Computed values

Crystal & Space group & Case & Method & e²qQ/h for ¹⁷O [MHz] & Integrated spin magnetization in the atom's Voronoi volume [electrons] \\
\hline
α-Al$_{2}$O$_{3}$ & R$\bar{3}$c, no. 167 & Os substituting for Al (OsAl), charge +2, spin 3/2, about C3 symmetry, nucleus: O with 3 Al at 1.90 to 2.07 Å and 1 Os at 1.91 Å, 1.91 Å from the atom with the most spin, mean of 3 alike & r²SCAN on HSE06 geometries & -3.50 & 0.188 \\
baddeleyite (ZrO$_{2}$) & - & Cl–F complex (Cl$_{\mathrm{O}}$–F$_{\mathrm{i}}$), charge -1, spin 1/2, on the O site with 3 Zr at a mean 2.09 Å, about C1 symmetry, nucleus: O with 4 Zr at 2.12 to 2.27 Å, 2.12 Å from the atom with the most spin & r²SCAN on HSE06 geometries & -0.42 & 0.061 \\